DFT results

Calculations on the reaction Zn* + NbCl5(g) → [1 Nb in Zn's place, with 3 Cl adsorbed]* + ZnCl2(g) at a top Zn atom (originally bonded to 3 O) on bare wurtzite ZnO(10-10) (1.34 nm² cell) with ωB97M-V//r²SCAN+rVV10 (remark: not checked against measurements) yield a reaction energy for the conversion step of -4.48 eV.
Calculations on the reaction Hf* + TiCl4(g) → [1 Ti in Hf's place]* + HfCl4(g) at a top Hf atom (originally bonded to 5 O) on bare amorphous HfO2 (1.19 nm² cell) with r²SCAN+rVV10 (remark: not checked against measurements; one patch of a glass that a learned potential made) yield a reaction energy for the conversion step of 0.42 eV.
With rev-vdW-DF2//r²SCAN+rVV10, we obtain for the reaction Al* + NbCl5(g) → [1 Nb in Al's place, with 2 Cl adsorbed]* + AlCl3(g) at a top Al atom (originally bonded to 3 O) on bare α-Al2O3(0001) (1.37 nm² cell) (remark: not checked against measurements) a reaction energy for the conversion step of -2.02 eV.
Calculations on the reaction Ti* + 2 BF3(g) → [2 B in Ti's place, with 2 F adsorbed]* + TiF4(g) at a top Ti atom (originally bonded to 5 O) on bare anatase TiO2 (101) slab (1.55 nm² cell) with rev-vdW-DF2//r²SCAN+rVV10 (remark: not checked against measurements) yield a reaction energy for the conversion step of -0.54 eV.